First-principles data

formula, symmetry, system, theory, result
CrB-type YGe, Cmcm, ε_biax = +1.6% in the (001) plane, WC, N(E) within ~0.2 eV of EF 0.503 states/eV per atom; Fermi-surface average of vF 4.546 10⁵ m/s
SrPt2SiAl, I-4m2, in the unit cell of SrPt2GaAl, HSE03, calculated Eg 0.0 eV
SnPb3Cl8, Cm, -, SevenNet-l3i5 (machine-learned potential), "Voigt–Reuss–Hill shear modulus 6.98 GPa; Young's modulus E in the Hill approximation 18.29 GPa; highest Γ-point phonon frequency of the simulation cell 199.1 cm-1; energy of mixing ΔE_mix (reference states: PbCl2 and SnCl2, both in space group P21/m) 0.841 meV per atom; VRH Poisson's ratio 0.311; polycrystalline P-wave velocity 2.347 km/s"
TaFeIrAl, F-43m, -, PET-OMat-S (machine-learned potential), compression modulus 234 GPa
Pb3ZnSTe3, R3m, -, LDA, formation energy -0.4 eV/atom
SnSi3, C2/m, -, HSE06, mean interatomic distance between tin and its 4 nearest neighbouring atoms 2.588 Å
In2ScAlAs4, R3m, -, rev-vdW-DF2, hole eff. mass (directional harmonic avg.) 0.272 m₀
Li2TiF6, P-31m, -, QSGW, calculated Eg 10.5 eV
HfAuZn2, Fm-3m, -, HSEsol+SOC, N(E) within ~0.2 eV of EF 0.455 states/eV per atom; Fermi-surface average of vF 5.196 10⁵ m/s
TiZr2N, Immm, -, r2SCAN, N(E) within ~0.2 eV of EF 0.653 states/eV per atom; Fermi-surface average of vF 3.139 10⁵ m/s
GaAl2N3, P4/nmm, ε_biax = -2.4% in the (110) plane, r2SCAN, unit cell dimension a 2.896 Å; unit-cell parameter c 12.04 Å; D_calc 5.456 g cm⁻³; ⟨dNN⟩ 1.970 Å; shortest center-to-vertex distance in the Al coordination polyhedron 1.952 Å; maximum first-shell bond length around aluminum 2.095 Å
PtSnSb, Pmn2_1, -, PBEsol, room-temperature resistivity 20 μΩ cm